Computed values

formula  space group  case  theory  result
Pd3PtS4  P42/m  holes  HSE06 + SOC  peak τ-scaled power factor σS²/τ at room temperature 17 ×10¹⁰ W/(m K² s); peak τ-scaled power factor σS²/τ at 600 K 31 ×10¹⁰ W/(m K² s); peak τ-scaled power factor σS²/τ at 900 K 41 ×10¹⁰ W/(m K² s)
tetragonal Ca$_{4}$SbAsO  I4mm, no. 107  hole transport  r2SCAN + SOC  max. power factor/τ (Seebeck magnitude ≥ 100 μV/K, T = 300 K) 4.7 ×10¹⁰ W/(m K² s)